Within optB88-vdW//r²SCAN+rVV10, the reaction C7H18NSi* + H2 → SiMe3(NEt2) + H* at a full inhibitor layer of (diethylamino)trimethylsilane (bound by SiMe3(NEt2) → SiC7H18N* + ½ H2; 1.9 per nm²) on pristine Ru(0001) (1.57 nm² cell) (remark: r2SCAN+rVV10 missed its lab check on layers' densities and losses; includes a rearrangement of the surface; the adsorbed molecule has a nearly broken bond; the saddle covers only part of the step) is found to have a reaction barrier from the adsorbed state of 0.12 eV.
The reaction Ru(acac)2(CO)2 → C12H13O6Ru* + H* (by C-H scission; Ru(acac)2(CO)2 = bis(acetylacetonato)dicarbonylruthenium) on pristine Cu(111) (1.48 nm² cell) was studied in optB88-vdW//r²SCAN+rVV10 (remark: r2SCAN+rVV10 missed its lab check on barriers; the adsorbed molecule has a nearly broken bond), where its reaction barrier from the adsorbed state equals 1.71 eV.
The reaction Ru(tmm)(CO)3 → Ru(tmm)(CO)2* + CO* (Ru(tmm)(CO)3 = tricarbonyl(trimethylenemethane)ruthenium) at a full inhibitor layer of diethyl disulfide (bound by Et2S2 → 2 C2H5S*; 2.8 per nm²) on bare TiN(100) (1.78 nm² cell) was studied in rev-vdW-DF2//r²SCAN+rVV10 (remark: not checked against measurements; its electronic state is in doubt), where its reaction barrier from the adsorbed state equals 2.51 eV.
The reaction O-H* + MoF6 → O-MoF5* + HF (with that O pulled off the surface) on hydroxylated monoclinic HfO2(-111), with 2.3 terminal OH and 2.3 bridging OH per nm² (1.31 nm² cell) was studied in HSE06-D3(BJ)//r²SCAN+rVV10 (remark: r2SCAN+rVV10 missed its lab check on barriers; a lower path may exist; includes a rearrangement of the surface; the adsorbed and transition states count from slightly different forms of the surface; the adsorbed molecule has a nearly broken bond), where its reaction barrier from the adsorbed state equals 0.69 eV.
The reaction Si-H* + Mo(NtBu)2(NMe2)2 → Si-Mo(NtBu)2(NMe2)* + HNMe2 (Mo(NtBu)2(NMe2)2 = bis(tert-butylimido)bis(dimethylamido)molybdenum) on Si(100)-(2×1), with one H on each dimer atom (2.36 nm² cell) was studied in ωB97M-V//r²SCAN+rVV10 (remark: r2SCAN+rVV10 missed its lab check on barriers; a higher saddle may lie on the way), where its reaction barrier from the adsorbed state equals 0.82 eV and its transition-state energy referenced to the reactants at infinite separation equals -0.02 eV.
The reaction N-H* + Cu(hfac)2 → N-Cu(hfac)* + Hhfac (Cu(hfac)2 = bis(hexafluoroacetylacetonato)copper) on amorphous Si₃N₄ film surface with NH₂ and NH site densities of 4.3 and 4.3 nm⁻², respectively (2.33 nm² cell) was studied in r²SCAN+rVV10 (remark: this method missed its lab check on barriers; a lower, reacted state exists; an unconfirmed saddle; its edge-sharing tetrahedra may be unusually reactive; one patch of a glass that a learned potential made; the saddle may be that of another motion; the slab has a lower form), where its reaction barrier from the adsorbed state equals 1.40 eV.
Within rev-vdW-DF2//r²SCAN+rVV10, the reaction Mo(C6H6)(C6H6·H)* + H2 → Mo(C6H6·H)(H2)* + C6H6 (with the co-reactant's H-H bond parted) on methylated amorphous SiO2 (a model of SiOCH), with 2.8 Si-CH3 and 1.4 OH per nm², carrying the product of O-H* + Mo(C6H6)2 → O-Mo(C6H6)(C6H6·H)* (1.45 nm² cell) (remark: not checked against measurements; a lower path may exist; one patch of a glass that a learned potential made; the slab may have a lower form) is found to have a reaction barrier from the adsorbed state of 0.80 eV and a transition-state energy referenced to the reactants at infinite separation of 0.73 eV.
The reaction Ru(PhEt)* + H2 → RuH(PhEt)* + H* (with that H on an atom that held the fragment) on amorphous MoO3 with 4.1 OH per nm² (a model of molybdenum's native oxide), carrying the product of Ru(PhEt)(Et-chd) → Ru(PhEt)* + Et-chd (1.46 nm² cell) was studied in HSE06-D3(BJ)//r²SCAN+rVV10 (remark: not checked against measurements; a lower path may exist; a structure isn't fully relaxed; from a constrained structure, not a true saddle; includes a rearrangement of the surface; its electronic state is in doubt; one patch of a glass that a learned potential made; the precursor's own reaction is doubtful), where its reaction barrier from the adsorbed state equals 1.08 eV.
Within HSE06-D3(BJ)//r²SCAN+rVV10, the reaction Ru(EtCp)* + H2 → RuH(EtCp)* + H* (with that H on an atom that held the fragment) on a-Al₂O₃ (7.2 OH/nm²) bearing O-Ru(EtCp)* formed by O-H* + Ru(EtCp)(NC4H4) → O-Ru(EtCp)* + C4H4NH (1.11 nm² cell) (remark: not checked against measurements; one patch of a glass that a learned potential made; the precursor's own reaction is doubtful; the reference surface relaxed to a lower form; the slab has a lower form) is found to have a reaction barrier from the adsorbed state of 1.05 eV, a transition-state energy referenced to the reactants at infinite separation of 0.77 eV and a reaction energy to the adsorbed products, relative to the separated reactants of 0.65 eV.